Computed values

compound	symmetry	case	theory	remark	volume strain ε_V [%]
rhombohedral CO2 (carbon dioxide)	No. 167	under 2 GPa	r2SCAN+D3(BJ)	doubtful	-12.49
tetragonal Mo8 Ta1	No. 139	under 1.5 GPa	DFT (r2SCAN)	-	-0.555
trigonal Ge5 Sn1	No. 156	under 6 GPa	DFT (r2SCAN)	-	-7.619
rhombohedral Ca1 Ge1 Te2	No. 166	under 2 GPa	DFT (r2SCAN)	-	-4.003
TaRuCo	P63/mmc	at 3 GPa	DFT (r2SCAN)	-	-1.048
trigonal Al1 As1 Ga1 Sb1	No. 156	under 4 GPa	DFT (r2SCAN)	-	-5.424
tetragonal Mg2 N4 Si1 Sn1	No. 121	under 15 GPa	DFT (r2SCAN)	-	-7.417
trigonal As2 Cs1 K2 Rb3	No. 156	under 3 GPa	DFT (r2SCAN)	-	-14.92
rhombohedral As1 In4 P1 Sb2	No. 160	under 2 GPa	DFT (r2SCAN)	-	-3.548
r-boron nitride	-	under 3 GPa	r2SCAN+rVV10	-	-5.734
Co4NiPtGa6	I4/mmm	at 15 GPa	DFT (r2SCAN)	-	-6.394
rhombohedral ordered AlP0.25As0.75	No. 160	under 4 GPa	DFT (r2SCAN)	-	-4.458
LaPbSbO6	P312	at 20 GPa	DFT (r2SCAN)	-	-12.22
rhombohedral Ag1 Cl6 Ta1	No. 148	under 1.5 GPa	hybrid DFT (HSE06)	-	-8.660
B2PAs	P-4m2	at 8 GPa	DFT (r2SCAN)	-	-4.600
wurtzite magnesium telluride	No. 186	under 2 GPa	DFT (r2SCAN)	-	-4.674
hexagonal Al1 As1 H1 Na1	No. 186	under 12 GPa	DFT (r2SCAN)	-	-19.37
tetragonal Cr1 Fe2 Pd2	No. 139	under 4.5 GPa	DFT (r2SCAN)	doubtful	-2.932
TaAg2Cu3	P4mm	at 16 GPa	DFT (r2SCAN)	-	-8.439
AlBP2	R3m	at 2 GPa	DFT (r2SCAN)	-	-1.758
trigonal ordered Hf0.75Ti0.25P	No. 156	under 2.5 GPa	DFT (r2SCAN)	-	-1.621
tetragonal Al4 C1 N2 O1	No. 121	under 3 GPa	DFT (r2SCAN)	-	-1.531
trigonal As1 P1	No. 164	under 6 GPa	r2SCAN+D3(BJ)	-	-17.24
In6AlAs6Sb	R3m	at 2 GPa	DFT (r2SCAN)	-	-3.232
Ba2CuZn	R3m	at 3 GPa	DFT (r2SCAN)	-	-15.97
tetragonal ZnMoO4 (zinc molybdenum oxide)	No. 88	under 4 GPa	DFT (r2SCAN)	-	-4.969
trigonal Ga3 In1 S1 Te3	No. 156	under 1.5 GPa	r2SCAN+D3(BJ)	-	-4.839
trigonal Cd4 Se5 Te1 Zn2	No. 156	under 1 GPa	DFT (r2SCAN)	-	-1.841
tetragonal Al2 As2 Ga1 Sb1	No. 119	under 6 GPa	DFT (r2SCAN)	-	-7.330
rhombohedral ordered Mg0.75Zn0.25Se	No. 166	under 10 GPa	DFT (r2SCAN)	-	-10.65
K2HgSnSe4	I-42m	at 2 GPa	DFT (r2SCAN)	-	-7.138
rhombohedral F6 Ni1 Sc1	No. 148	under 6 GPa	DFT (r2SCAN)	-	-13.66